Formula, System, Functional, Remark, Result
elementary step CH3CH(CH3)OH* → CH3CH(CH2)OH* + H* on the Rh(111) surface precovered by 2.5 Me-amd nm⁻², "1.57 nm² cell, Me-amd: N,N'-dimethylacetamidinate", RPBE//rev-vdW-DF2, "the reactant is unbound in this method, so this means little", Ea from the adsorbed reactant 1.28 eV
"cleavage of hydrogen from surface-bound CHC, with C2 and H both staying adsorbed, on NiAl(100) terminated by aluminum", -, RPBE//rev-vdW-DF2, -, Ea from the adsorbed reactant 1.26 eV
CHOH* dissociation to COH* and H* on C54-phase TiSi2(131) with mixed Si/Ti termination (indexed with a < b < c), -, r2SCAN+rVV10//rev-vdW-DF2, the same calculation in rev-vdW-DF2 missed its lab check, Ea from the adsorbed reactant 0.95 eV
the reaction Ir(hfac)(CO)2* → Ir(hfac)(CO)* + CO* on Ir(211) precovered with 2.2 B per nm², "1.82 nm² cell, hfac: hexafluoroacetylacetonate", rev-vdW-DF2, this method missed its lab check on clean surfaces' barriers, Ea from the adsorbed reactant 0.22 eV; TS energy vs. gas-phase reactant -3.12 eV
cleavage of adsorbed CH3CH2OH to adsorbed CH2CH2OH plus adsorbed H on Mo(110) precovered to 1.1 PhMe per nm², 1.75 nm² surface supercell, optB88-vdW//rev-vdW-DF2, the same calculation in rev-vdW-DF2 missed its lab check on clean surfaces' barriers, Ea from the adsorbed reactant 0.80 eV; activation energy of the reverse reaction from the separately adsorbed products 1.25 eV
"Ta(CH3)3Cl2(ads) → Ta(CH3)2Cl2(ads) + CH3(ads) on TaSi2(10-12) (Si termination, H precoverage 13.8 nm⁻²)", 1.53 nm² surface supercell, rev-vdW-DF2, this method missed its lab check on clean surfaces' barriers; the surface itself rearranges, Ea from the adsorbed reactant 0.93 eV; TS energy vs. gas-phase reactant 0.34 eV
CH3CHI(a) → CH2CHI(a) + H(a) on the Pt(111) facet, -, RPBE//rev-vdW-DF2, -, Ea from the adsorbed reactant 1.07 eV
"adsorbed SiH3N(CH3)2 splitting into adsorbed N(CH3)2 and adsorbed SiH3 on the Si-terminated (10-12) facet of NbSi2, precovered with 7.8 CH3 nm⁻²", 1.53 nm² surface supercell, optB88-vdW//rev-vdW-DF2, "the same calculation in rev-vdW-DF2 missed its lab check on clean surfaces' barriers; the surface itself rearranges; the saddle has no imaginary mode on a rigid slab; the layer rearranges into a higher form than its reference, and a lower one may exist; may include a further rebuilding of the surface", Ea from the adsorbed reactant 1.63 eV
the reaction CH3CH2I* → CH3CHI* + H* on Ru(0001) precovered with 4.9 I per nm², 1.02 nm² cell, optB88-vdW//rev-vdW-DF2, the same calculation in rev-vdW-DF2 missed its lab check on clean surfaces' barriers, Ea from the adsorbed reactant 1.15 eV; activation energy of the reverse reaction from the separately adsorbed products 0.72 eV
the reaction Ni(iPr-amd)* → Ni(CH3CH(CH3)NC(CH3)NC(CH3)CH3)* + H* on Al-terminated Ni2Al3(10-11), "iPr-amd: N,N'-diisopropylacetamidinate", RPBE//rev-vdW-DF2, "the barrier may be too low, as DFT didn't follow the whole path", Ea from the adsorbed reactant 1.74 eV
decomposition of SiH2I2* to SiHI2* + H* over Co/Si-terminated CoSi(100) in the presence of coadsorbed CO (3.4 nm⁻²), 1.17 nm² surface supercell, rev-vdW-DF2, this method missed its lab check on clean surfaces' barriers; an adsorbed state may be short-lived, Ea from the adsorbed reactant 0.25 eV
reaction Mo(C6H6)2* → Mo(cyclo[CCHCHCHCHCH])(C6H6)* + H* on Si-terminated tetragonal MoSi2(112) precovered with 4.8 CH3 per nm², 1.65 nm² surface supercell, RPBE//rev-vdW-DF2, "the barrier may be too high, as the path starts above the reactants' lowest state; the barrier may be too low, as DFT didn't follow the whole path; DFT didn't follow the whole path; the reactant is unbound in this method, so this means little", Ea from the adsorbed reactant 2.55 eV
Al(CH3)2–Cl bond-breaking step Al(CH3)2Cl* → Al(CH3)2* + Cl* on Al-terminated D023-ZrAl3(110), -, rev-vdW-DF2, this method missed its lab check, Ea from the adsorbed reactant 0.11 eV; TS energy vs. gas-phase reactant -1.35 eV
"SiH3N(CH3)2(ads) → SiH2N(CH3)2(ads) + H(ads) on Si-terminated NiSi2(111), CH2CHCH2-precovered at 5.2 nm⁻²", 1.15 nm² surface supercell, rev-vdW-DF2, "this method missed its lab check on clean surfaces' barriers; the surface itself rearranges; the layer has a lower arrangement that the search missed; the search may have missed a lower arrangement of the layer; the barrier may be too low, as DFT didn't follow the whole path", Ea from the adsorbed reactant 1.99 eV
elementary step SiHCl3* → SiHCl2* + Cl* on NiSi(111) (Ni/Si termination) precovered with 6.9 Cl nm⁻², 1.16 nm² surface supercell, optB88-vdW//rev-vdW-DF2, "the same calculation in rev-vdW-DF2 missed its lab check on clean surfaces' barriers; the layer rearranges into a higher form than its reference, and a lower one may exist", Ea from the adsorbed reactant 2.04 eV; activation energy of the reverse reaction from the separately adsorbed products 1.63 eV; TS energy vs. gas-phase reactant 1.53 eV
"CH3N* → CH3* + N* step on the (001) face of Al/Cu-terminated η2-CuAl, indexed with b < c < a", -, rev-vdW-DF2, this method missed its lab check, Ea from the adsorbed reactant 1.90 eV